Calculated properties

[r2SCAN+rVV10//rev-vdW-DF2] the reaction Ru(cyclo[CCHCHCHCH])(C2H5)(CO)2* → Ru(C2H5)(CO)2* + cyclo[CCHCHCHCH]* on Ru(10-15) (remark: the same calculation in rev-vdW-DF2 missed its lab check): forward barrier E_a,fwd, referenced to the adsorbed reactant = 0.82 eV
[rev-vdW-DF2] reaction Mo((CH3)3CN)2(C2H5)Cl* → Mo((CH3)3CN)2(C2H4)Cl* + H* on Mo(110) (remark: this method missed its lab check; a bond is so stretched that an adsorbate may be little more than its pieces): forward barrier E_a,fwd, referenced to the adsorbed reactant = 0.47 eV